Relaxed structures from a DFT study of the reaction Ru(C2H5)Cp(CO)2* → Ru(C2H5)(CO)2* + (Cp)* on Ru(0001) precovered with 10.1 H per nm²

They can include metastable forms and reference structures, such as a clean host or a free molecule. Learned potentials proposed many of the starting structures, and made any amorphous part.

A slab (H16Ru100), relaxed in rev-vdW-DF2 with the first 50 atoms held:
116
Lattice="13.5531 0 0 -6.7765 11.7373 0 0 0 25" pbc="T T F"
Ru 0 1.565 6
Ru 2.711 1.565 6
Ru 5.421 1.565 6
Ru 8.132 1.565 6
Ru 10.842 1.565 6
Ru -1.355 3.912 6
Ru 1.355 3.912 6
Ru 4.066 3.912 6
Ru 6.777 3.912 6
Ru 9.487 3.912 6
Ru -2.711 6.26 6
Ru 0 6.26 6
Ru 2.711 6.26 6
Ru 5.421 6.26 6
Ru 8.132 6.26 6
Ru -4.066 8.607 6
Ru -1.355 8.607 6
Ru 1.355 8.607 6
Ru 4.066 8.607 6
Ru 6.776 8.607 6
Ru -5.421 10.955 6
Ru -2.711 10.955 6
Ru 0 10.955 6
Ru 2.711 10.955 6
Ru 5.421 10.955 6
Ru 1.355 0.782 8.138
Ru 4.066 0.782 8.138
Ru 6.777 0.782 8.138
Ru 9.487 0.782 8.138
Ru 12.198 0.782 8.138
Ru 0 3.13 8.138
Ru 2.711 3.13 8.138
Ru 5.421 3.13 8.138
Ru 8.132 3.13 8.138
Ru 10.843 3.13 8.138
Ru -1.355 5.477 8.138
Ru 1.355 5.477 8.138
Ru 4.066 5.477 8.138
Ru 6.777 5.477 8.138
Ru 9.487 5.477 8.138
Ru -2.711 7.825 8.138
Ru 0 7.825 8.138
Ru 2.711 7.825 8.138
Ru 5.421 7.825 8.138
Ru 8.132 7.825 8.138
Ru -4.066 10.172 8.138
Ru -1.355 10.172 8.138
Ru 1.355 10.172 8.138
Ru 4.066 10.172 8.138
Ru 6.777 10.172 8.138
Ru 5.421 6.259 10.243
Ru 0.001 1.564 10.269
Ru 2.711 1.563 10.266
Ru 5.421 1.565 10.268
Ru 8.133 1.561 10.261
Ru 10.841 1.566 10.269
Ru -1.356 3.913 10.256
Ru 1.357 3.917 10.263
Ru 4.064 3.916 10.263
Ru 6.777 3.916 10.263
Ru 9.487 3.911 10.252
Ru -2.705 6.257 10.258
Ru -0.003 6.263 10.262
Ru 2.712 6.26 10.274
Ru 8.133 6.257 10.269
Ru -4.064 8.605 10.271
Ru -1.35 8.605 10.259
Ru 1.357 8.602 10.258
Ru 4.07 8.604 10.265
Ru 6.777 8.605 10.267
Ru -5.418 10.954 10.269
Ru -2.708 10.953 10.27
Ru 0.005 10.953 10.263
Ru 2.708 10.954 10.267
Ru 5.42 10.955 10.269
Ru -1.343 5.478 12.324
Ru 1.335 5.507 12.345
Ru 4.083 5.501 12.346
Ru 6.741 5.498 12.343
Ru 0.015 7.82 12.325
Ru 2.704 7.835 12.327
Ru 5.412 7.796 12.342
Ru 1.358 10.129 12.345
Ru 1.352 0.783 12.391
Ru 4.068 0.78 12.393
Ru 6.774 0.759 12.39
Ru 9.492 0.758 12.393
Ru 12.202 0.78 12.392
Ru 8.129 3.15 12.386
Ru -0.014 3.159 12.361
Ru 2.712 3.154 12.393
Ru 5.424 3.151 12.362
Ru 10.859 3.164 12.361
Ru 9.504 5.485 12.364
Ru -2.675 7.806 12.363
Ru 8.118 7.811 12.366
Ru -1.335 10.145 12.363
Ru 4.045 10.142 12.366
Ru -4.059 10.166 12.395
Ru 6.777 10.15 12.393
H 2.713 0.005 13.434
H -1.362 2.402 13.427
H 1.351 2.383 13.414
H 4.065 2.377 13.421
H 6.784 2.369 13.413
H 9.484 2.375 13.399
H 2.709 4.734 13.412
H 8.128 4.702 13.407
H -4.038 7.004 13.422
H 5.394 9.341 13.418
H -2.668 9.354 13.425
H 8.116 9.37 13.433
H -1.338 11.725 13.428
H 1.352 11.714 13.421
H 4.05 11.726 13.428
H 6.771 11.736 13.432
